DFT results

LAK + Landauer transport gives the asymmetric Σ3 tilt grain boundary in NaCl-structure HfN with (110)/(114) habit planes and an [1-10] tilt axis (remark: the same calculation in r2SCAN missed its lab check on pure metals' clean boundaries; may include another fault beside the boundary; a lower structure may exist) a specific resistance of 1.91 fΩ m², a mean electron reflection probability (incident from the (110) grain) of 68.8 %, a mean electron reflection probability (incident from the (114) grain) of 67.6 % and a Landauer conductance per area of 0.3578 ×10¹⁵ S/m².
PBEsol + Landauer transport gives the [1-100]-tilt symmetric grain boundary on (22-43) in hcp-Zr (remark: the same calculation in r2SCAN missed its lab check; may depend on the cell's size) a specific resistance of 2.36 fΩ m², a mean electron reflection probability of 55.8 % and a Landauer conductance per area of 0.2366 ×10¹⁵ S/m².
LAK + Landauer transport predicts that the N-terminated rock-salt TaN(111) / C54 TiSi2(001) junction (lowermost crystal listed first, lattice-matched at 7:3 surface cells with up to 0.3% strain, close-packed rows rotated in plane by 18° from the preceding crystal's, axes a, b, c in order of increasing length) (remark: the same calculation in r2SCAN missed its lab check on sharp joins of pure metals; an idealized interface; a layer is distorted or partly rebuilt) has a specific resistance of 2.48 fΩ m², a mean electron reflection probability (incident from the upper TiSi2) of 50.4 % and a Landauer conductance per area of 0.2703 ×10¹⁵ S/m².
LAK + Landauer transport predicts that the Al-terminated θ-CuAl2(110) / 3 atomic planes of N-terminated rock-salt TiN(111) / Al-terminated θ-CuAl2(110) junction (bottom-to-top order, 7:19:7 commensurate interface supercell (surface cells per layer), max. strain 1.8%, layer-to-layer twist of close-packed rows 10°, then 10°) (remark: the same calculation in r2SCAN missed its lab check on sharp joins of pure metals; an idealized interface; a layer is distorted or partly rebuilt; may not be converged; a lower structure may exist) has a specific resistance of 16.6 fΩ m², a mean electron reflection probability of 93.6 % and a Landauer conductance per area of 0.05653 ×10¹⁵ S/m².
PBEsol + Landauer transport gives the L10 TiAl(101) / 7.2 O atoms per nm² / L10 TiAl(101) junction (stack given from the bottom upwards, close-packed rows parallel, two leads in alignment) (remark: the same calculation in r2SCAN missed its lab check on sharp joins of pure metals; an idealized interface; its magnetic state is unsure) a specific resistance of 1.96 fΩ m², a mean electron reflection probability of 63.0 % and a Landauer conductance per area of 0.3216 ×10¹⁵ S/m².
PBEsol + spin-orbit coupling + Landauer transport gives the (433) twin plane boundary in C11b-phase WSi2 (remark: the same calculation in r2SCAN missed its lab check on pure metals' clean boundaries; sensitive to the cell, as the crystal has few channels) a specific resistance of 14.7 fΩ m², a mean electron reflection probability of 67.4 % and a Landauer conductance per area of 0.04587 ×10¹⁵ S/m².
r2SCAN + Landauer transport predicts that the CsCl-type IrAl(110) / 4 atomic planes of rock-salt TiN(001) / CsCl-type IrAl(110) junction (bottom-to-top order, 7:10:7 commensurate interface supercell (surface cells per layer), max. strain 0.6%, layer-to-layer twist of close-packed rows 9°, then 9°) (remark: this method missed its lab check on sharp joins of pure metals; an idealized interface) has a specific resistance of 13.7 fΩ m², a mean electron reflection probability of 80.8 % and a Landauer conductance per area of 0.05886 ×10¹⁵ S/m².
PBEsol + Landauer transport predicts that the N-terminated rock-salt TaN(111) / Si-terminated fluorite CoSi2(111) junction (listed from the bottom up, matched at 13:9 surface cells, strained by up to 0.3%, each crystal's close-packed rows turned from the last one's by 14°) (remark: the same calculation in r2SCAN missed its lab check on sharp joins of pure metals; an idealized interface; a form of nearly equal energy has another resistance; a layer is distorted or partly rebuilt; this functional has a lower form) has a specific resistance of 7.21 fΩ m², a mean electron reflection probability (incident from the lower TaN) of 92.6 %, a mean electron reflection probability (incident from the upper CoSi2) of 85.4 % and a Landauer conductance per area of 0.1235 ×10¹⁵ S/m².